According to DFT-PBEsol, a (1 0 1)-oriented Ti2YS4I surface in P4/mmm, #123 (12.4 Å thick layer) has a density of states within about 0.2 eV of the Fermi level of 0.468 states/eV per atom.